Simulation summary

We ran HSE06@PBE on SnGeSi2O8 in P3 and found that its calculated energy gap is 4.85 eV.

We ran HSE06@PBE on a nanosheet of calcium dichloride (CaCl2) (-1.5% in-plane uniaxial strain perpendicular to the shortest lattice vector) and found that its calculated energy gap is 7.57 eV.